linear response in r²SCAN run on TiAl3-type TaPd3 finished: r2SCAN electron-phonon coupling strength = 0.18
linear response in r²SCAN run on Mg2AgB3 in Cmcm finished: r2SCAN electron-phonon coupling strength = 0.40
linear response in r²SCAN run on SrPt2Al in R-3m finished: r2SCAN electron-phonon coupling strength = 0.30
linear response in r²SCAN run on LaCuSi3 in I4mm finished: r2SCAN electron-phonon coupling strength = 0.68
linear response in r²SCAN run on A15 Nb3Os in Pm-3n finished: r2SCAN electron-phonon coupling strength = 0.51
linear response in r²SCAN run on Cu2Te2Se in P-1 finished: r2SCAN electron-phonon coupling strength = 0.40
linear response in r²SCAN run on Ra6IrPt2 in C2/m finished: r2SCAN electron-phonon coupling strength = 0.17
linear response in r²SCAN run on Ba6IrAu in Fdd2 finished: r2SCAN electron-phonon coupling strength = 0.17
linear response in r²SCAN run on TaPdPt2 in I4/mmm finished: r2SCAN electron-phonon coupling strength = 0.18
linear response in r²SCAN run on ordered Tc2Ge0.5Si0.5 in P4/mmm finished: r2SCAN electron-phonon coupling strength = 0.47
linear response in r²SCAN run on InSnBi2 in P-4m2 finished: r2SCAN electron-phonon coupling strength = 0.42
linear response in r²SCAN run on Li2NiSi in F-43m finished: r2SCAN electron-phonon coupling strength = 0.36
linear response in r²SCAN run on Rb3Po4O12 in Im-3m finished: r2SCAN electron-phonon coupling strength = 0.73
linear response in r²SCAN run on Sc3TiB8 in P6/mmm finished: r2SCAN electron-phonon coupling strength = 0.26
linear response in r²SCAN run on ScPt2Si in Cmcm finished: r2SCAN electron-phonon coupling strength = 0.35
linear response in r²SCAN run on ordered Cu2Se2.5S0.5 in Pmmn finished: r2SCAN electron-phonon coupling strength = 0.71